Simulation summary

With r2SCAN+rVV10, we obtain for Cs3RbSc4S8 (R3m) a volume of 25.2 Å³/atom.

Calculations on Br_I (site 2 of 2) in orthorhombic Na2GaI3 (Immm, #71) (1 out of 27) with DFT-r2SCAN yield a lattice constant a of 4.591 Å, a lattice constant b of 6.506 Å, a lattice constant c of 13.84 Å, a mean distance from the doped site to its 6 nearest neighbours of 3.134 Å and a change in volume per atom of -0.629 %.

With PET-OMat-S (machine-learned potential), we obtain for tetragonal Ti2NiAl (I4/mmm, #139) a volume of 14.7 Å³/atom.

Calculations on orthorhombic Hg2ZnS3 (Cmc21, #36) with DFT-PBEsol yield a formation energy of -0.42 eV/atom.

With DFT-PBEsol, we obtain for tetragonal CaY2As2 (P4/mbm, #127) a volume of 23.6 Å³/atom.

With DFT-PBEsol, we obtain for the (010) surface plane of orthorhombic BaMo2F8 (Immm, #71) (film thickness 4.2 Å) (remark: not the ground state) a net magnetic moment of 0.55 μB/atom.

Calculations on the (101) surface plane of tetragonal Ru4CuAl5 (P4/mmm, #123) (film thickness 11.8 Å) with BEEF-vdW (remark: doubtful: it includes the strain energy of another functional's geometry) yield a surface energy of 2.62 J/m2.

With DFT-PBEsol, we obtain for tetragonal ordered Ta1.5Nb0.5Mo (P4/mmm, #123) a bulk modulus of 226 GPa.

With LC-ωPBE, we obtain for rhombohedral Ga7P2As3Sb2 (R3m, #160) a calculated widest gap near the Fermi level of 5.266 eV and a calculated gap between filled and empty levels of 5.266 eV.

With PET-OMat-S (machine-learned potential), we obtain for Ti_Ag in L12 Pt3Ag (Pm-3m, #221) (1 out of 8) a substitution energy of -4.05 eV.

Calculations on monoclinic SnAt2 (C2/m, #12) with DFT (LDA) yield a mean electron effective mass of 0.16 m_e.

Calculations on the (110) surface plane of tetragonal BaCaZn (P4/mmm, #123) (film thickness 8.2 Å) with DFT-PBEsol yield a work function of 2.70 eV.

Calculations on LuAlH6 (Fm-3m) with SevenNet-0 (machine-learned potential) yield a formation energy of -0.16 eV/atom.

With PBEsol+DMFT, we obtain for neutral Vac_Se (site 2 of 4) in monoclinic RbCrSnSe4 (Pm, #6) (simulation box of 28 atoms) a largest lasting moment of a d shell in the paramagnet of 3.885 μB and a largest instantaneous moment of a d shell of 4.009 μB.

Calculations on the (010) surface of Ti2CrCN2 (Immm) (8.3 Å film) with DFT-r2SCAN yield a mean distance to the nearest neighbour of 2.054 Å, a distance between the film's outermost nuclei of 6.520 Å and a shortest distance between two atoms of 1.974 Å.

Calculations on Cu substituting for Fe in L10 FePt (P4/mmm) (1 in 16) with DFT-r2SCAN yield a substitution energy of 0.32 eV.